HSE06 predicts that ordered MgSe$_{0.5}$S$_{0.5}$ (#26) (1/1 superlattice) has a hole conductivity effective mass (directional harmonic mean) of 0.700 m_e.
TASK predicts that CaPbP$_2$ (#122) has a hole conductivity effective mass (directional harmonic mean) of 0.814 m_e.
GGA-PBEsol predicts that SrCaGe2O6 (Pmma) (2 + 2 superlattice) (remark: doubtful) has a hole conductivity effective mass (directional harmonic mean) of 0.922 m_e.
GGA-PBEsol predicts that Ga2TeSSe (Cc) has a hole conductivity effective mass (directional harmonic mean) of 0.424 m_e.
TM gives Pb3SnS2Te2 (Cm) (remark: doubtful) a hole conductivity effective mass (directional harmonic mean) of 0.229 m_e.
rev-vdW-DF2 predicts that Tl2Ag2SeS (P4mm) (1 + 1 superlattice) (remark: doubtful: the gap is so narrow that the bands may be inverted) has a hole conductivity effective mass (directional harmonic mean) of 0.652 m_e.
r²SCAN+D4 gives wurtzite AlN (P63mc) a hole conductivity effective mass (directional harmonic mean) of 0.709 m_e.
r²SCAN predicts that CsHTe (P21/m) has a hole conductivity effective mass (directional harmonic mean) of 0.847 m_e.
r²SCAN gives YAuO$_2$ (#194) (remark: doubtful) a hole conductivity effective mass (directional harmonic mean) of 0.854 m_e.
r²SCAN predicts that KRbBr2F2 (Cmmm) (1 + 1 superlattice) has a hole conductivity effective mass (directional harmonic mean) of 2.077 m_e.
GGA-PBEsol predicts that Li$_2$Nb$_2$FeRuPb$_2$ (#115) (1/1 superlattice) has a hole conductivity effective mass (directional harmonic mean) of 0.992 m_e.
GGA-PBEsol predicts that Ag$_2$InGaO$_4$ (#13) (2/2 superlattice) (remark: doubtful) has a hole conductivity effective mass (directional harmonic mean) of 0.707 m_e.
GLLB-SC gives SnPbO$_2$ (#6) (1/1 superlattice) a hole conductivity effective mass (directional harmonic mean) of 1.181 m_e.
r²SCAN gives NaLiB2C2 (P-3m1) (1 + 1 superlattice) (remark: doubtful) a hole conductivity effective mass (directional harmonic mean) of 0.552 m_e.
LDA (VWN) predicts that K$_2$ScInO$_4$ (#187) (2/2 superlattice) has a hole conductivity effective mass (directional harmonic mean) of 1.266 m_e.
HSE06 gives ordered InBr$_{0.5}$Cl$_{0.5}$ (#47) (3/3 superlattice) (remark: doubtful) a hole conductivity effective mass (directional harmonic mean) of 0.327 m_e.
GGA-PBEsol gives Mg$_2$Cd$_4$S$_4$TeSe (#8) a hole conductivity effective mass (directional harmonic mean) of 0.354 m_e.
r²SCAN predicts that LiBC (#194) (remark: doubtful) has a hole conductivity effective mass (directional harmonic mean) of 0.563 m_e.
GGA-PBEsol gives ordered Si$_{0.5}$Ge$_{0.5}$O$_2$ (#82) (3/3 superlattice) (remark: doubtful) a hole conductivity effective mass (directional harmonic mean) of 5.402 m_e.
r²SCAN+D4 predicts that ordered Al$_{0.5}$Ga$_{0.5}$N (#156) (1/1 superlattice) has a hole conductivity effective mass (directional harmonic mean) of 0.689 m_e.
r²SCAN+D3(BJ) gives ZrTiSe$_2$H$_2$Br$_2$ (#160) (2/2 superlattice) a hole conductivity effective mass (directional harmonic mean) of 1.448 m_e.
r²SCAN+SOC predicts that MgCdAt4 (I-4) (1 + 1 superlattice) has a hole conductivity effective mass (directional harmonic mean) of 0.402 m_e.
LDA predicts that CsRbH$_2$Te$_2$ (#11) (2/2 superlattice) has a hole conductivity effective mass (directional harmonic mean) of 0.730 m_e.
GGA-PBEsol gives BeHgSiGeAs$_4$ (#82) (3/3 superlattice) a hole conductivity effective mass (directional harmonic mean) of 0.108 m_e.
r²SCAN gives Sc$_3$InSe$_3$S$_3$ (#146) (1/1 superlattice) a hole conductivity effective mass (directional harmonic mean) of 0.553 m_e.
HSE06 gives Sn$_2$Sb$_2$O$_4$ICl (#38) a hole conductivity effective mass (directional harmonic mean) of 2.151 m_e.
r²SCAN+rVV10 gives Cs$_2$Tl$_2$NiPdSe$_4$ (#25) (1/1 superlattice) (remark: doubtful) a hole conductivity effective mass (directional harmonic mean) of 0.815 m_e.
PBEsol+D3 predicts that BaSrAt4 (P-3m1) (1 + 1 superlattice) has a hole conductivity effective mass (directional harmonic mean) of 0.592 m_e.
SCAN+rVV10 gives CsZnAs (#194) a hole conductivity effective mass (directional harmonic mean) of 0.116 m_e.
r²SCAN predicts that SrCaAg$_2$P$_2$ (#164) has a hole conductivity effective mass (directional harmonic mean) of 0.106 m_e, a shear modulus (VRH average) of 39.06 GPa, a Hill-averaged Young's modulus of 97.62 GPa, an elastic constant C$_{11}$ of 149.4 GPa, an elastic constant C$_{12}$ of 57.47 GPa and an elastic constant C$_{13}$ of 30.17 GPa.
mBJ predicts that SnSe2 (I-42d) has a hole conductivity effective mass (directional harmonic mean) of 0.753 m_e.
GGA-PBEsol gives ordered Mg$_{0.5}$Zn$_{0.5}$S (#156) (2/2 superlattice) a hole conductivity effective mass (directional harmonic mean) of 0.536 m_e, a shear modulus (VRH average) of 23.36 GPa, a Hill-averaged Young's modulus of 62.77 GPa, a Poisson's ratio (Hill) of 0.344, a v$_L$ (polycrystal) of 5.658 km/s and a shear sound speed (polycrystalline) of 2.761 km/s.